Computed values

1. Cu at the Σ13 (431)[-111] symmetric tilt grain boundary in bcc Mo, substituting on the most compressed Mo site, one solute atom per 1.01 nm²: DFT-r2SCAN (remark: this method missed its lab check) solute segregation energy, referenced to a substitutional site in bulk Mo (negative values favour segregation) -0.73 eV